| compound | theory | result |
|---|---|---|
| AgCuS(010) [Cmcm]/Ge(100) [Fd$\bar{3}$m] junction | r2SCAN+rVV10 | shortest nearest-neighbour distance across the interface 2.34 Å; interfacial dipole 0.364 eV |
| Pm-3m TlCl(110) on P3221 SiO2(10-10) | r2SCAN+rVV10 | shortest nearest-neighbour distance across the interface 2.10 Å |
| ZrTe$_{5}$(010) [Cmcm]/GaAs(111)A [F$\bar{4}$3m] junction, lattice match 2 | r2SCAN+rVV10 | shortest nearest-neighbour distance across the interface 2.62 Å; interfacial dipole -0.0697 eV |
| Ir$_{3}$Ge$_{7}$(110) [Im$\bar{3}$m]/Te(10$\bar{1}$0) [P3$_{1}$21] junction | r2SCAN+rVV10 | shortest nearest-neighbour distance across the interface 2.55 Å; interfacial dipole 0.284 eV |
| TiSi$_{2}$(010) [Cmcm]/Ca$_{3}$SnO(100) [Pm$\bar{3}$m] junction | r2SCAN+rVV10 | shortest nearest-neighbour distance across the interface 1.92 Å; interfacial dipole 2.36 eV |
| MgAu(100) [Pm$\bar{3}$m]/Y$_{2}$Ge$_{2}$O$_{7}$(001) [P4$_{3}$2$_{1}$2] junction, lattice match 2 | r2SCAN+rVV10 | shortest nearest-neighbour distance across the interface 1.94 Å |
| Pm-3n Nb3Pt(100) on P41212 TeO2(100) | r2SCAN+rVV10 | shortest nearest-neighbour distance across the interface 1.85 Å; interfacial dipole 0.279 eV |
| Ag(100) [Fm$\bar{3}$m]/SrCN$_{2}$(01$\bar{1}$2) [R$\bar{3}$m] junction, lattice match 2 | r2SCAN+rVV10 | shortest nearest-neighbour distance across the interface 2.52 Å; interfacial dipole 1.38 eV |
| NbTe$_{2}$(20$\bar{1}$) [C2/m]/Ta$_{5}$B$_{6}$(010) [Cmmm] junction | r2SCAN+rVV10 | shortest nearest-neighbour distance across the interface 2.21 Å |
| F-43m GaAs(110) on P41212 SiO2(100) | r2SCAN+rVV10 | shortest nearest-neighbour distance across the interface 1.83 Å |
| TiSi$_{2}$(010) [Cmcm]/InGaAs$_{2}$(100) [P$\bar{4}$m2] [zincblende (110)] junction | r2SCAN+rVV10 | shortest nearest-neighbour distance across the interface 2.41 Å; interfacial dipole -1.02 eV |
| Ta$_{2}$Ni(110) [I4/mcm]/ZnSnF$_{6}$(01$\bar{1}$2) [R$\bar{3}$] junction | r2SCAN+rVV10 | shortest nearest-neighbour distance across the interface 2.07 Å; interfacial dipole -2.10 eV |
| PaAs$_{2}$(001) [P4/nmm]/AlInP$_{2}$(001) [P$\bar{4}$m2] [zincblende (100)] junction | r2SCAN+rVV10 | shortest nearest-neighbour distance across the interface 2.82 Å; interfacial dipole 0.243 eV |
| CuAl(001) [C2/m]/Cu$_{2}$CdGeTe$_{4}$(001) [I$\bar{4}$2m] junction | r2SCAN+rVV10 | shortest nearest-neighbour distance across the interface 2.37 Å; interfacial dipole -0.150 eV |
| Sb$_{2}$Te(0001) [P$\bar{3}$m1]/CaHCl(001) [P4/nmm] junction | r2SCAN+rVV10 | shortest nearest-neighbour distance across the interface 3.64 Å; interfacial dipole 0.210 eV |
| NbSe$_{2}$(0001) [P6$_{3}$/mmc]/ZnV$_{2}$O$_{6}$(001) [C2/m] junction, lattice match 3 | r2SCAN+rVV10 | shortest nearest-neighbour distance across the interface 2.99 Å; interfacial dipole -0.145 eV |